Compound	Space group	System	Theory	Remark	Frequency at which the cumulative κ_L reaches 50% of its total [THz]	Phonon mean free path Λ corresponding to a normalized cumulative thermal conductivity of 50% [nm]
4H-SiC	P63mc	Sb on C's site, 4H polytype, hexagonal (h) C site, neutral, 1 unpaired electron, 1e20 defects/cm³, 300 K, relaxation-time approximation	PBEsol (partly with r2SCAN force constants) + T-matrix and Boltzmann transport	the same calculation in r2SCAN missed its lab check; leaves out scattering by the defect's spin or reorientation; from a small supercell, whose images affect the defect strongly; sensitive to a small gap between the defect's levels	5.4	130